* amorphous Ga-Zn mixed oxide with a molar Ga-to-Zn ratio of 1:5, O vacancy (charge +1; the missing O was bonded to 1 Ga and 3 Zn; nearest metals Ga at 1.7 Å, Zn at 1.9 Å, Zn at 2.5 Å, Zn at 2.7 Å and Ga at 3.2 Å): r²SCAN (remark: not checked against measurements; a learned potential made the glass; this form is never the stable one in HSE06) overall ESR hyperfine broadening from In, Ga and H nuclei (standard deviation σ) 80.8 mT, second-moment width √M_2 of the full In, Ga and H ESR hyperfine envelope omitting the nucleus with the largest share of M_2 1.2 mT, spin-density participation ratio normalised to a cell of about 150 atoms 0.041
* Cu (Fm-3m), Ti-P pair (Ti on Cu's site and P on Cu's site), 108-site supercell, 4.45 Å apart, on lattice sites 4.37 Å apart, sharing 2 host neighbours: PBEsol on rescaled r2SCAN geometries (remark: the same calculation in r2SCAN missed its lab check on indium's pairs in Cu and Ag) binding energy of the complex (positive if association is favoured) 0.016 eV
* amorphous indium gallium zinc oxide with an atomic ratio of In:Ga:Zn = 1:2:1, O atom (bonded to 2 In and 1 Ga; 3.65 Å from the defect) at interstitial H (charge -1; as H on metal; nearest metals Ga at 1.7 Å, In at 2.1 Å, In at 2.4 Å, Zn at 2.8 Å and In at 3.0 Å): LAK on r2SCAN geometries (remark: such values missed their lab check; a learned potential made the glass; usually not the lowest form at this charge; includes a lasting rearrangement of the glass) ¹⁷O QCC (C_Q) 4.41 MHz
* MgO (Fm-3m), interstitial H next to interstitial H, charge -1, spin 1/2, about D2h symmetry, nucleus: O with 6 Mg at 2.05 to 2.19 Å and 1 H at 2.21 Å, 2.21 Å from the atom with the most spin, mean of 4 alike: HSE06 (remark: this charge is never the stable one) smallest-magnitude principal value of the ¹⁷O hyperfine tensor -45.3 MHz, ¹⁷O A-tensor eigenvalue of intermediate magnitude -45.3 MHz, principal component of A(¹⁷O) with the largest absolute value -67.9 MHz, core spin-polarisation contribution to A_iso(¹⁷O) 5.41 MHz